First-principles data

crystal; system; method; remark; result
CO adsorbed on Si-terminated Mo3Si(110) precovered with 3.0 CO per nm²; supercell area of 1.35 nm²; optB88-vdW//rev-vdW-DF2; the same calculation in rev-vdW-DF2 missed its lab check on clean surfaces; "adsorption energy (negative if bound) -1.63 eV; change in adsorption energy from the clean surface (positive if weaker) 0.03 eV"
O vacancy in the vicinity of the a-Al2O3/a-HfO2 interface; interface 1, depth 0.9 Å into a-HfO2, CN(Al) = 1, CN(Hf) = 2; TASK; "one site in one model; the defect moves or rebonds away from this site; not converged with the cell's size; a lower structure may be missing; the same calculation in HSE06 missed its lab check"; transition level above valence band of amorphous HfO2 (+2/0) 3.74 eV